Calculations on an intermediate minimum on the potential energy surface for the gas-phase ligand exchange TaI5 + BH3 → TaHI4 + BH2I (singlet, both breaking and forming bonds present) with ωB97X-D3(BJ) yield a B–I distance (bond formed in the reaction) of 2.29 Å and a B-I MBO (bond formed on reaction) of 0.73.
With ωB97X-D3(BJ), we obtain for the reactant complex of the gas-phase ligand exchange TaI5 + BH3 → TaHI4 + BH2I (singlet) a B–I distance (bond formed in the reaction) of 2.48 Å and a B-I MBO (bond formed on reaction) of 0.48.
With ωB97X-D3(BJ), we obtain for the activated complex through which TiI4 and BCl3 exchange ligands in the gas phase to form TiClI3 and BCl2I (step 1 of 2 on the singlet surface) a B–I distance (bond formed in the reaction) of 2.68 Å and a B-I MBO (bond formed on reaction) of 0.39.